First-principles data

| Compound | Space group | Theory | Frequency of the lowest Γ-point optical mode (negative values denote imaginary frequencies) [cm^-1] | Phonon-limited basal-plane resistivity at 300 K [μΩ cm] | c-axis electron-phonon resistivity at 300 K [μΩ cm] | Electron-phonon coupling parameter | Electronic MFP λ_e (T = 300 K) [nm] |
|---|---|---|---|---|---|---|---|
| HfMo5 | P4/mmm | PBEsol | 84.45 | 5.492 | 7.802 | 0.238 | 16.44 |